Sr3ScAl2O8 [C2/c] by r²SCAN -> abs(C_Q) for Al 2.71 MHz, highest-frequency Al NQR line 0.800 MHz
K₃NiBrF₆ [P4/mbm] by r²SCAN+U -> abs(C_Q) for Br 9.06 MHz, highest-frequency Br NQR line 4.53 MHz
GaAlSe₃ [Cmc2₁] by r²SCAN+rVV10 -> abs(C_Q) for Al 1.79 MHz, highest-frequency Al NQR line 0.507 MHz
KCaIBr2 [Cmcm] by r²SCAN+rVV10 -> abs(C_Q) for Ca 0.735 MHz, highest-frequency Ca NQR line 0.155 MHz, principal EFG component V_zz at the I site -15.4 ×10²¹ V/m², asymmetry parameter of the electric field gradient at I 0.68, abs(C_Q) for I 257 MHz, highest-frequency I NQR line 71.6 MHz
Sr₈MgPd₂ [C2/m] by r²SCAN -> abs(C_Q) for Pd 39.0 MHz, highest-frequency Pd NQR line 11.6 MHz
Hf₅ZnBi₃ [P6₃/mcm] by r²SCAN -> abs(C_Q) for Bi 99.5 MHz, highest-frequency Bi NQR line 16.5 MHz
Sc₃Mg₂Zr [P4/mmm] by r²SCAN -> abs(C_Q) for Zr 14.3 MHz, highest-frequency Zr NQR line 4.30 MHz
Ba₃InGaGe₂ [Imm2] by r²SCAN -> abs(C_Q) for Ga 5.08 MHz, highest-frequency Ga NQR line 2.59 MHz
LaCo₂Ga₂ [I4/mmm] by r²SCAN -> abs(C_Q) for Co 7.62 MHz, highest-frequency Co NQR line 1.63 MHz, principal EFG component V_zz at the Ga site 4.42 ×10²¹ V/m², asymmetry parameter of the electric field gradient at Ga 0.00, abs(C_Q) for Ga 18.3 MHz, highest-frequency Ga NQR line 9.14 MHz
TaVAl₂ [P4/mmm] by r²SCAN -> abs(C_Q) for V 3.64 MHz, highest-frequency V NQR line 0.780 MHz, principal EFG component V_zz at the Al site -2.37 ×10²¹ V/m², asymmetry parameter of the electric field gradient at Al 0.36, abs(C_Q) for Al 8.39 MHz, highest-frequency Al NQR line 2.46 MHz
Sc₃Mg₃Pd₂Au [P6̄2m] by r²SCAN -> abs(C_Q) for Mg 1.80 MHz, highest-frequency Mg NQR line 0.489 MHz, principal EFG component V_zz at the Pd site 2.27 ×10²¹ V/m², asymmetry parameter of the electric field gradient at Pd 0.00, abs(C_Q) for Pd 36.2 MHz, highest-frequency Pd NQR line 10.9 MHz
Hf₃AlN [Cmcm] by r²SCAN -> abs(C_Q) for N 0.309 MHz, highest-frequency N NQR line 0.274 MHz